r2SCAN run on O-site vacancy in amorphous quaternary In–Ga–Zn–O, In:Ga:Zn = 5:1:6, averaged over O sites with 1 Ga + 3 Zn neighbours (remark: a learned potential made the glass; not checked against measurements) finished: ΔE vs the average O site for the +2 charge state = 0.60 eV
r2SCAN run on interstitial H in amorphous In-Zn-O with an In/Zn atomic ratio of 1/2, averaged over O sites with 2 In + 1 Zn neighbours (remark: a learned potential made the glass; not checked against measurements) finished: ΔE vs the average O site for the +1 charge state = -0.22 eV
r2SCAN run on hydrogen interstitial in melt-quenched amorphous InGaZnO4 (3 K/ps), averaged over O sites with 2 Ga + 1 Zn neighbours (remark: a learned potential made the glass; not checked against measurements) finished: ΔE vs the average O site for the +1 charge state = 0.04 eV
r2SCAN run on oxygen vacancy in amorphous indium–zinc oxide (In:Zn atomic ratio 5:1), averaged over O sites with 1 In + 3 Zn neighbours (remark: a learned potential made the glass; not checked against measurements) finished: ΔE vs the average O site for the +2 charge state = -0.04 eV